1. diamond cubic Si, O_{i}–Al_{Si} complex, charge -1, C1 but nearly Cs symmetry, local vibrational mode: the highest of 2, an asymmetric Si-O-Al stretch: DFT (r2SCAN) harmonic vibrational frequency 1136 cm-1, harmonic wavenumber for a supercell of 64 lattice sites with single-k-point sampling 1103 cm-1, harmonic vibrational frequency with ¹⁸O substituted for ¹⁶O at the defect O atom 1085 cm-1, harmonic vibrational frequency with silicon-30 substituted for silicon-28 at a site 1.59 Å from the defect's oxygen atom 1130 cm-1
2. (101)-oriented alpha-cristobalite SiO2 with 4.9 Q3 Si-OH surface sites per nm², band of the umbrella of CH3 bonded to C (one mode per cell) at the reacting site after the step O-H* + Si(nPr)Cl3 → O-Si(nPr)Cl2* + HCl, simulation cell of 1.6 nm²: r²SCAN+rVV10 (remark: such values missed their lab check in r2SCAN+rVV10; the product may have lower forms) harmonic frequency 1393 cm-1